Calculated properties

## B₄C (space group Cm, monoclinic), Ti interstitial defect
DD-RSH-CAM results
minimum Ti–B interatomic distance in charge state -2: 2.02 angstrom

## zinc-blende BP (space group F-43m, cubic), Ti interstitial defect
DFT-HSE06 results
minimum Ti–B interatomic distance in charge state 0: 2.00 angstrom
minimum Ti–B interatomic distance in charge state -1: 2.01 angstrom